Calculated properties

[HSE06] 4H-SiC, (Sc_Si + O_C) complex, 4H polytype, C(h) and Si(k) sites, q = 0, S = 1/2, ~C1: integrated spin density summed over all C sites = 0.20 electrons, integrated spin density summed over all O sites = 0.10 electrons, integrated spin density summed over all Sc sites = 0.10 electrons, integrated spin density summed over all Si sites = 0.60 electrons